Computed values

| formula | symmetry | theory | energy of mixing ΔE_mix (reference states: Al2PAs and Ga2PAs, both in space group Pmc21) [meV/atom] |
|---|---|---|---|
| AlGaPAs | Pmc21 | GFN1-xTB (tight binding) | -36.62 |
| Al3GaP2As2 | Pm | vdW-DF | 1.340 |